DFT results

| crystal | case | theory | electron drift mobility at 300 K, perpendicular to the strain plane [cm²/(V s)] |
|---|---|---|---|
| wurtzite Si$_{0.5}$Ge$_{0.5}$ | -1.2% isotropic strain within the (0001) plane | PBEsol on HSE06 bands + SOC | 479.9 |